Simulation summary

1. (110) Ag2CdGeTe4 surface (space group I-4, no. 82): DFT (r2SCAN) (remark: on (110), next to Cd and Te) r2SCAN E_act for surface dissociation of H2 (gas-phase initial state) 0.904 eV, energy of the H2 dissociation transition state with the r2SCAN functional 0.90 eV
2. La2MgSnO6 (space group P21/c, no. 14): DFT (r2SCAN) particle elongation (Gibbs–Wulff construction) 1.044, equilibrium morphology flatness 1.02, fraction of the Wulff shape covered by the predominant {hkl} family 31 %, average surface energy γ_avg of the Wulff particle 1.33 J/m², formation energy of a 5-nanometer particle -2.938 eV atom⁻¹, equilibrium morphology sphericity 0.93